Cu3Ga2 in C2/m by DFT-r2SCAN → Cu–Ga nearest-neighbor distance 2.53 Å
Tl3TmSc2Te6 in C2/m by r2SCAN+rVV10 → Sc–Te nearest-neighbor distance 2.95 Å, Tm–Te nearest-neighbor distance 3.02 Å, Tl–Te nearest-neighbor distance 3.38 Å